Calculated properties

monoclinic In2Ge2O7 (space group C2/m) (external pressure of 9 GPa) was studied in GLLB-SC, where its orientationally averaged effective hole mass (harmonic average) equals 2.090 m_0. Within PET-OMAD-S (machine-learned potential), Pb3HgSSe3 (space group Pm) is found to have a formation energy per atom of -0.33 eV per atom.